{"formula": "Sc4ZrN5(001)", "sg": "Immm", "case": "terminated by half a plane of ZrN, with ScN beneath", "xc": "r2SCAN", "Δz of surface Zr (positive away from the slab center) [angstrom]": -0.23, "Δz of surface N (positive away from the slab center) [angstrom]": -0.14}
{"formula": "Ca2GaRuO6(10-1)", "sg": "P2_1/c", "case": "terminated by 2 O, with O beneath", "xc": "r2SCAN", "Δz of surface O (positive away from the slab center) [angstrom]": -0.16}
{"formula": "PdPS(100)", "sg": "Pbcn", "case": "S-terminated, with Pd beneath", "xc": "r2SCAN+rVV10", "Δz of surface S (positive away from the slab center) [angstrom]": -0.01}
{"formula": "Th2S3-type Ti2O3", "sg": "Pnma", "case": "(101) surface, ending in O over O and Ti", "xc": "r2SCAN+U", "Δz of surface O (positive away from the slab center) [angstrom]": -0.02}
{"formula": "CuInS2(100)", "sg": "Pna2_1", "case": "CuInS-terminated, with S beneath", "xc": "r2SCAN", "Δz of surface Cu (positive away from the slab center) [angstrom]": -0.59, "Δz of surface In (positive away from the slab center) [angstrom]": -0.65, "Δz of surface S (positive away from the slab center) [angstrom]": 0.01}
{"formula": "D023 TiAl3(114)", "case": "TiAl3-terminated, with TiAl3 beneath", "xc": "r2SCAN", "Δz of surface Ti (positive away from the slab center) [angstrom]": -0.11}
{"formula": "Cu2MgSnTe4(100)", "sg": "P-42m", "case": "terminated by half a plane of CuSn, with 2 Te beneath", "xc": "r2SCAN+rVV10", "Δz of surface Cu (positive away from the slab center) [angstrom]": -2.21, "Δz of surface Sn (positive away from the slab center) [angstrom]": -0.83}
{"formula": "double perovskite Ba2InTaO6(110)", "case": "terminated by 2 O, with Ba2InTaO2 beneath", "xc": "r2SCAN", "Δz of surface O (positive away from the slab center) [angstrom]": -0.14}